Simulation summary

With LDA, we obtain for substitutional lithium on the gold site (Li_Au) (site 1 of 2) in monoclinic AuSn₂In₂ (space group C2) (1 in 6) a density of states within about 0.4 eV of the Fermi level of 0.417 states/eV per atom.